Simulation summary

Task: estimate the harmonic transition-state theory on RPBE//rev-vdW-DF2 result for the surface reaction cyclo[C(CHCH3)CHCHCHCHCH](ads) → cyclo[C(CHCH2)CHCHCHCHCH](ads) + H(ads) on Mo(110).
Answer: log10 of the forward rate constant in s⁻¹ at 200 °C 9.8, log10 of the forward rate constant in s⁻¹ at 300 °C 10.3, log10 of the forward rate constant in s⁻¹ at 400 °C 10.7 and log10(k_rev/s⁻¹) at 300 °C, per site at unit coverages 4.5

Q: What does harmonic transition-state theory on RPBE//rev-vdW-DF2 give for the loss of one H atom from adsorbed CH3CH(CH3)CH2C(CH3)CH3 to the Ru(10-15) surface, leaving CH3CH(CH3)CHC(CH3)CH3* and H*?
A: The log10 of the forward rate constant in s⁻¹ at 200 °C is 13.0, the log10 of the forward rate constant in s⁻¹ at 300 °C is 13.1, the log10 of the forward rate constant in s⁻¹ at 400 °C is 13.1 and the log10(k_rev/s⁻¹) at 300 °C, per site at unit coverages is 5.7.